{"compound": "Gd16Si7O36(AsO4)", "space_group": "P1", "method": "r2SCAN", "signed distance to the hull of all other phases (positive above) [meV atom⁻¹]": 28}
{"compound": "Al2CaFLaO5", "space_group": "Pmma, orthorhombic", "method": "r2SCAN", "hole self-trapping energy [eV]": 0.52, "ε_STH − ε_VBM [eV]": 1.54}
{"compound": "Al7O48TlW12", "space_group": "P1, triclinic", "method": "r2SCAN", "crystallographic density D_x [g/cm³]": 5.28, "signed distance to the hull of all other phases (positive above) [meV atom⁻¹]": 22, "cohesive energy E_c [eV/atom]": 6.30}
{"compound": "Bi16Se3", "space_group": "R-3m, rhombohedral", "method": "r²SCAN+D4", "bulk modulus B_0 [GPa]": 31}
{"compound": "Ga2K4O7", "space_group": "P-1, triclinic", "method": "r2SCAN", "cell volume per atom [Å³/atom]": 15.8}
{"compound": "Pb2TiO4", "space_group": "P42/mbc", "method": "HSE06", "calculated band-gap energy [eV]": 2.64}
{"compound": "Nb4O11", "space_group": "P1, triclinic", "method": "derived from HSE06, and from the study of self-trapping (r²SCAN, with the carrier's self-interaction removed), with any spin-orbit correction", "calculated energy gap, corrected for any spin-orbit coupling, minus the depth of the self-trapped hole (STH) state measured from the VBM [eV]": 1.53}
{"compound": "BInO5Zn2", "space_group": "Pbam, orthorhombic", "method": "r2SCAN", "modulus of rigidity [GPa]": 60, "modulus of elasticity in tension [GPa]": 161}